[r²SCAN] Ti4Mn2Rh4Au2Al3Ga (No. 42), uniaxial strain ε = +3% along [010]: density of states within about 0.4 eV of the Fermi level = 0.370 states/eV per atom, energy relative to the unstrained cell = 8.029 meV/atom, uniaxial stress, positive in tension = 5.981 GPa
[r²SCAN] IrNi7Ge4 (No. 164): density of states within about 0.4 eV of the Fermi level = 0.531 states/eV per atom
[r2SCAN+rVV10] Ti5CuNi2 (No. 131): density of states within about 0.4 eV of the Fermi level = 1.449 states/eV per atom, energy relative to the I4/mmm order = -2.712 meV/atom
[r²SCAN] KRhAu3C6N6 (No. 149): density of states within about 0.4 eV of the Fermi level = 0.175 states/eV per atom, spin polarisation near the Fermi level = 93.09 %, largest spin moment on one atom = 0.719 μB
[r²SCAN] Zr2CrMnCo2 (No. 63) (remark: doubtful: it relaxed to a cell whose proportions differ from the given one's by over 8%): density of states within about 0.4 eV of the Fermi level = 0.752 states/eV per atom, spin polarisation near the Fermi level = -8.56 %, largest spin moment on one atom = 3.069 μB
[r2SCAN+D3(BJ)] Hf3PtS4Te4 (No. 10): density of states within about 0.4 eV of the Fermi level = 0.259 states/eV per atom
[HSE06] Zr2Ni12Si7 (No. 147): density of states within about 0.4 eV of the Fermi level = 0.347 states/eV per atom
[HSE06] NpSn3 (No. 221), +4.5% equibiaxial strain in (001), other strain components zero: density of states within about 0.4 eV of the Fermi level = 0.514 states/eV per atom, largest spin moment on one atom = 3.960 μB [measured: unstrained NpSn3 (AuCu3 type, Pm-3m): ordered moment 0.29 μB (for Np, from Mössbauer effect, not neutrons)]
[HSE06] Si9C7 (P3m1), at 4 GPa: density of states within about 0.4 eV of the Fermi level = 0.151 states/eV per atom
[r²SCAN] Cd6SnS3Se4 (No. 8), +2% biaxial strain parallel to (001): density of states within about 0.4 eV of the Fermi level = 0.054 states/eV per atom, energy relative to the unstrained cell = 5.867 meV/atom, mean in-plane stress, positive in tension = 2.241 GPa
[PBEsol] CrGa (No. 221): density of states within about 0.4 eV of the Fermi level = 0.929 states/eV per atom, largest spin moment on one atom = 2.598 μB
[HISS] TaV3Au8 (No. 71): density of states within about 0.4 eV of the Fermi level = 0.346 states/eV per atom, spin polarisation near the Fermi level = -8.72 %, largest spin moment on one atom = 2.794 μB
[SCAN] PtTe2 (Pnma): density of states within about 0.4 eV of the Fermi level = 0.380 states/eV per atom
[rVV10] In2Pb3S3Te3 (R3m): density of states within about 0.4 eV of the Fermi level = 0.352 states/eV per atom
[r2SCAN+SOC] HfZr3Mo2Si4 (No. 8): density of states within about 0.4 eV of the Fermi level = 0.355 states/eV per atom
[mBEEF] SnNb3Se6Te2 (No. 156), at 4.5 GPa: density of states within about 0.4 eV of the Fermi level = 0.548 states/eV per atom
[rev-vdW-DF2] TiZr3Se6Te2 (P3m1), at 4.5 GPa: density of states within about 0.4 eV of the Fermi level = 0.319 states/eV per atom
[r2SCAN+D3(BJ)] NbMo3Se6Te2 (Cm): density of states within about 0.4 eV of the Fermi level = 0.305 states/eV per atom
[r2SCAN+rVV10] WMoRe2Te8 (Imm2) (remark: doubtful: the average over energy may be far from the value at the Fermi level itself, and can even change the other way): density of states within about 0.4 eV of the Fermi level = 0.525 states/eV per atom
[rev-vdW-DF2] ZrTa2W8 (No. 12): density of states within about 0.4 eV of the Fermi level = 0.525 states/eV per atom
[HSE06] V2Ni12Si7 (No. 147): density of states within about 0.4 eV of the Fermi level = 0.249 states/eV per atom, spin polarisation near the Fermi level = -39.95 %, largest spin moment on one atom = 2.389 μB
[BLYP] NaLiAgF6 (No. 163) (remark: doubtful: the average over energy may be far from the value at the Fermi level itself, and can even change the other way): density of states within about 0.4 eV of the Fermi level = 0.612 states/eV per atom
[r2SCAN-L] Y3P2Bi (P-3m1): density of states within about 0.4 eV of the Fermi level = 0.221 states/eV per atom
[AM05] Pd3Te8 (R-3), +0.8% uniaxial strain along [0001]: density of states within about 0.4 eV of the Fermi level = 0.528 states/eV per atom
[r2SCAN+D3(BJ)] NbMo3S2Se6 (P-6m2): density of states within about 0.4 eV of the Fermi level = 0.188 states/eV per atom
[HLE17] C16H8F2N2Te2 (No. 14): density of states within about 0.4 eV of the Fermi level = 0.070 states/eV per atom
[PBEsol] ordered Rh5Sn0.5Ge2.5 (No. 6), +3% equibiaxial strain in (001), other strain components zero: density of states within about 0.4 eV of the Fermi level = 0.581 states/eV per atom, energy relative to the unstrained cell = 33.86 meV/atom, mean in-plane stress, positive in tension = 11.66 GPa
[HSE06] ordered PtGe0.5Sn0.5 (No. 51): density of states within about 0.4 eV of the Fermi level = 0.324 states/eV per atom
[BEEF-vdW] FePt3Ni8 (P2/m), +3% biaxial strain in the (100) plane: density of states within about 0.4 eV of the Fermi level = 1.284 states/eV per atom, spin polarisation near the Fermi level = -54.60 %, largest spin moment on one atom = 2.958 μB
[r2SCAN+D3(BJ)] C10H4Bi2S2 (P21/c): density of states within about 0.4 eV of the Fermi level = 0.088 states/eV per atom
[PBEsol] TaNb3Co4P4 (Pm), +4.5% shear strain between [100] and [001] (remark: doubtful: the average over energy may be far from the value at the Fermi level itself, and can even change the other way): density of states within about 0.4 eV of the Fermi level = 0.697 states/eV per atom
[HSE06] NiWSe4 (No. 13), +1.5% axial strain along [100] at fixed cross-section: density of states within about 0.4 eV of the Fermi level = 0.459 states/eV per atom